DFT results

CrB-type AlHf
functional: r²SCAN
Hf phonon band center: 112 cm^-1
Al phonon band center: 290 cm^-1

CoI12Tb7 (#148)
functional: r2SCAN+rVV10
Tb phonon band center: 102 cm^-1
Co phonon band center: 239 cm^-1
I phonon band center: 78 cm^-1

Sr2PdScO6 (P21/c)
functional: r²SCAN
phonon band center: 307 cm^-1
Debye temperature from the mean phonon frequency: 589 K
widest phononic band gap: 142 cm^-1
vibrational zero-point energy: 57.1 meV atom⁻¹
isochoric specific heat capacity (298 K): 0.480 kJ/(kg K)

rutile manganese dioxide
functional: r2SCAN+U
Mn phonon band center: 337 cm^-1
O phonon band center: 499 cm^-1

NaMgCl3 (R-3)
functional: r²SCAN
Na phonon band center: 155 cm^-1
Mg phonon band center: 235 cm^-1
Cl phonon band center: 160 cm^-1

Co3CuO16P4 (#6)
functional: r2SCAN+U
Cu phonon band center: 251 cm^-1
Co phonon band center: 244 cm^-1
P phonon band center: 609 cm^-1
O phonon band center: 513 cm^-1

Mg3Nb2O8 (#12)
functional: r²SCAN
Mg phonon band center: 320 cm^-1
Nb phonon band center: 273 cm^-1
O phonon band center: 453 cm^-1

Cd4O5Zn (#79)
functional: r²SCAN
phonon band center: 233 cm^-1
Debye temperature from the mean phonon frequency: 446 K
widest phononic band gap: 0 cm^-1
vibrational zero-point energy: 43.3 meV atom⁻¹
isochoric specific heat capacity (298 K): 0.370 kJ/(kg K)